We ran PBEsol on rescaled r2SCAN geometries on a free-standing 1.12 nm thick (110) film of tungsten (W) in Im-3m (slab of 5 atomic layers, ordered H adlayer (7 atoms/nm²) on the top surface) (remark: not checked against measurements) and found that its adsorption energy per H atom relative to ½ H2 (negative = bound, no ZPE) is -0.91 eV.